r2SCAN predicts that substitutional Y (Y_Ge) in Ge (charge -1, Y relaxed off the site) has a length of each of the 3 shortest Y–Ge contacts, counting neighbors of Y and of its unrelaxed position of 2.83 Å and an Y–Ge distance (4th nearest Ge among the neighbors of Y and of its original site) of 2.98 Å.